DFT results

Task: estimate the r2SCAN+U result for triclinic NiTe₂O₅ (P1̄).
Answer: bulk modulus K 72 GPa

Q: What does r2SCAN+rVV10 give for Li3AgPb2Te4 (P-3m1)?
A: The bulk modulus K is 39 GPa.